Q: What does r²SCAN+rVV10 give for Cl3 Cs4 I1 (P4/mmm, tetragonal)?
A: The ρ is 4.25 g/cm3, the decomposition energy (negative if stable) is 26 meV per atom and the atomization energy per atom is 3.24 eV per atom.